| Crystal | Space group | Case | Functional | Result |
|---|---|---|---|---|
| O$_7$Ti$_2$V$_2$ | Fd$\bar{3}$m | - | DFT (r2SCAN) | magnetic moment 0.36 μ_B/atom |
| AgAlP$_2$S$_5$Se | P1 | - | rev-vdW-DF2 | mean atomic volume 20.7 Å³ per atom |
| CoNi3Ge2 | P3m1 | - | DFT (PBEsol) | formation energy per atom -0.29 eV per atom |
| carbon ditelluride | Cmce | under an applied pressure of 0.5 GPa | HSE06+D3 | mean atomic volume 34.0 Å³ per atom |